DFT results

crystal & case & method & remark & result \\
\hline
Mo(110)-(2×1)-O (θ = 1/2, 3-fold hollow sites) & surface Mo atom (bonded to 2 O and 10 Mo, and to N of the adsorbate; 1.0 Å below the adsorbate-free surface's top heavy atom) beside intact adsorbed ZrCp(NMe2)3, areal coverage of 0.89 per square nanometer & r²SCAN+rVV10 & at best metastable, as a reacted form is lower & min. Mo-O bond distance 2.07 Å; distance from Mo to its farthest bonded O neighbor 2.10 Å; shortest Mo-Mo bond distance 2.51 Å; longest Mo–Mo bond 3.39 Å; r(Mo_surf–N_ads) 2.41 Å \\
bare m-HfO2(-111) surface & Mo atom (bonded to 2 O and 2 Cl, and to 2 O of the surface) of intact adsorbed MoO2Cl2, areal coverage of 0.76 per square nanometer & r²SCAN+rVV10 & - & min. Mo-O bond distance 1.67 Å; distance from Mo to its farthest bonded O neighbor 1.77 Å; min. Mo-Cl bond distance 2.49 Å; distance from Mo to its farthest bonded Cl neighbor 2.53 Å; shortest Mo–O_surf bond distance 1.86 Å; maximum Mo–O bond distance to the substrate 2.41 Å \\
bare (111)-oriented aluminum surface & Mo atom (bonded to 2 O and 2 Cl, and to 2 Al of the surface) of intact adsorbed MoO2Cl2, areal coverage of 0.91 per square nanometer & r²SCAN+rVV10 & partly dissociated, with a bond stretched by over 18%; at best metastable, as a reacted form is lower & min. Mo-O bond distance 1.84 Å; distance from Mo to its farthest bonded O neighbor 1.86 Å; min. Mo-Cl bond distance 2.60 Å; distance from Mo to its farthest bonded Cl neighbor 2.69 Å; shortest Mo–Al_surf bond distance 2.48 Å; maximum Mo–Al bond distance to the substrate 3.15 Å \\
bare monoclinic ZrO2(-111) & Mo atom (in ClMoO2; bonded to 2 O and Cl, and to 2 O of the surface) of the adsorbed product of the step MoO2Cl2 → MoO2Cl* + Cl*, coverage 0.75 per nm² & r²SCAN+rVV10 & the product may have lower forms & min. Mo-O bond distance 1.72 Å; distance from Mo to its farthest bonded O neighbor 1.76 Å; internuclear distance of the molybdenum-chlorine bond 2.26 Å; shortest Mo–O_surf bond distance 1.84 Å; maximum Mo–O bond distance to the substrate 2.23 Å; height above the topmost non-hydrogen atom of the adsorbate-free surface 1.0 Å \\